Simulation summary

Within r2SCAN meta-GGA, AlAs (aluminium arsenide) in F-43m (tensile axis [111], superimposed isotropic tension held at 2 GPa, remaining stresses relaxed, with the hydrostatically expanded crystal as the stress and strain reference) is found to have an Al-As bond length (most elongated bond of this type) under a tensile strain of 0% of 2.480 Å, an Al-As bond length (most elongated bond of this type) under a tensile strain of 1% of 2.496 Å, an Al-As bond length (most elongated bond of this type) under a tensile strain of 2.5% of 2.520 Å, an Al-As bond length (most elongated bond of this type) under a tensile strain of 5% of 2.566 Å, an Al-As bond length (most elongated bond of this type) under a tensile strain of 7.5% of 2.620 Å and an Al-As bond length (most elongated bond of this type) under a tensile strain of 10% of 2.682 Å.